DFT results

[PW6B95-D3(BJ)//ωB97X-D3(BJ)] the gas-phase protolysis SiH(CH3)(NH2)2 + NH3 → SiH(NH2)3 + CH4 (remark: the same calculation in ωB97M-V missed its lab check on activation energies): activation enthalpy at 298 K (from separated reactants, singlet path) = 161.7 kJ/mol
[ωB97M-V//ωB97X-D3(BJ)] gas-phase abstraction reaction between Rh(Me-amd)(CO)2 and chlorine atoms producing Rh(CH3NC(CH2)NCH3)(CO)2 plus HCl, Me-amd: N,N'-dimethylacetamidinate (remark: this method missed its lab check on activation energies): activation enthalpy at 298 K (from separated reactants, doublet path) = -21.5 kJ/mol
[PBE0-D3(BJ)//ωB97X-D3(BJ)] gas-phase abstraction Ni(Me-amd)2 + H → Ni(CH3NC(CH2)NCH3)(Me-amd) + H2, Me-amd: N,N'-dimethylacetamidinate (remark: the same calculation in ωB97M-V missed its lab check on activation energies): activation enthalpy at 298 K (from separated reactants, doublet path) = 16.2 kJ/mol
[PW6B95-D3(BJ)//ωB97X-D3(BJ)] the gas-phase insertion SiF4 + GeH2 → GeH2FSiF3 (remark: the same calculation in ωB97M-V missed its lab check on activation energies): activation enthalpy at 298 K (from separated reactants, singlet path) = 34.0 kJ/mol
[r2SCAN-D4//ωB97X-D3(BJ)] gas-phase reaction Ta(OH)Cl4 + H2O → Ta(OH)2Cl3 + HCl (remark: the same calculation in ωB97M-V missed its lab check on activation energies; the saddle lies below the separated products): activation enthalpy at 298 K (from separated reactants, singlet path) = -9.3 kJ/mol
[PBE0-D3(BJ)//ωB97X-D3(BJ)] the gas-phase protolysis RuF5 + CH3CH2OH → Ru(CH3CH2O)F4 + HF (remark: the same calculation in ωB97M-V missed its lab check on activation energies; the saddle lies below the separated products): activation enthalpy at 298 K (from separated reactants, quartet path) = -92.0 kJ/mol
[r2SCAN-D4//ωB97X-D3(BJ)] gas-phase abstraction from CoH(PF3)4 by atomic hydrogen to form Co(PF3)4 and H2 (remark: the same calculation in ωB97M-V missed its lab check on activation energies; part of the path wasn't followed, so the barrier may be higher): activation enthalpy at 298 K (from separated reactants, doublet path) = -61.8 kJ/mol
[PBE0-D3(BJ)//ωB97X-D3(BJ)] the gas-phase protolysis SiH2Cl2 + PH3 → PH2SiHCl2 + H2 (remark: the same calculation in ωB97M-V missed its lab check on activation energies): activation enthalpy at 298 K (from separated reactants, singlet path) = 198.0 kJ/mol